First-principles data

compound & space group & system & functional & remark & net magnetic moment μ [μ_B/atom] \\
\hline
VMoRu (100) surface & P4/nmm, #129 & 4.5 Å film & r2SCAN & doubtful & 0.56 \\
Ni (nickel) & - & (110) face, 7.3 Å film & LDA & - & 0.65 \\
Hf$_4$Fe (100) surface & I4/m, #87 & 11.5 Å film & LDA & - & 0.00 \\
CoPtF$_6$ (10$\bar{1}$0) surface & R$\bar{3}$, #148 & 5.8 Å film & r2SCAN & doubtful & 0.50 \\
BaFe$_2$H$_6$ & - & (10$\bar{1}$1) slab, about 9 Å thick (on the ordered crystal's own axes), with Cl for the outermost H & vdW-DF-cx & doubtful: the cells may differ in a second way, such as a distortion that only some of them made, so their differences needn't come from the stated change & 0.55 \\
CoTeO3 & Pnma & (001) surface, 10.5 Å film & PBEsol & not the ground state & 0.60 \\
Fe$_3$CoPt$_4$ (110) surface & P4/mmm, #123 & 5.7 Å film & HSE06 & doubtful: the cells may be in different spin or electronic states, so their differences needn't come from the stated change & 1.80 \\
CaMnSb2 & P4/nmm & (100) surface, 4.3 Å film & HSE06 & not the ground state & 1.22 \\
CeTeCl & P4/nmm, #129 & - & OFR2 & - & 0.33 \\
PtPd4Ni4 & I4/mmm & - & HSE06 & - & 0.61 \\
Rb$_2$Co$_2$NiS$_4$ (110) surface & Fmmm, #69 & 4.9 Å film & r2SCAN+rVV10 & - & 0.44 \\
TiTa$_2$Te$_4$ (110) surface & C2/m, #12 & 3.5 Å film & PBEsol & - & 0.25 \\
Ca$_3$CuN$_2$S & P4/mmm, #123 & - & HISS & - & 0.14 \\
Mo$_2$IrNiGe$_2$ (001) surface & P$\bar{4}$m2, #115 & 6.3 Å film & PBEsol & - & 0.34 \\
BaSrLa$_2$CoTe$_2$O$_{12}$ & R3, #146 & - & HSE06 & - & 0.16 \\
Na$_2$SrCoO$_4$ (100) surface & I$\bar{4}$, #82 & 11.4 Å film & HISS & - & 0.38 \\
FePt3Ga & C2/c & (100) surface, 6.5 Å film & r2SCAN+rVV10 & - & 0.78 \\
Mn2CoSb & F-43m & (110) surface, 8.3 Å film & SCAN+rVV10 & - & 2.20 \\
L21 InAg$_2$Dy (1 1 0) & - & slab thickness = 4.9 Å & PBEsol+D3(BJ)+U & doubtful: the cells may be in different spin or electronic states, so their differences needn't come from the stated change & 1.34 \\
GdFe$_2$B$_2$ & I4/mmm, #139 & - & PBEsol+SOC & - & 1.61 \\
CsRbNp2Cu2S6 & Amm2 & - & TM & - & 0.50 \\
Ru2IrCo2 & Cm & - & LDA & - & 0.29 \\
NpI$_3$ (neptunium(III) iodide) & P6$_3$/m, #176 & (0001) face, 6.8 Å film & optPBE-vdW & not the ground state & 1.00 \\
ZrMoO$_4$ (110) surface & I4$_1$/amd, #141 & 8.8 Å film & HSE06 & - & 0.33 \\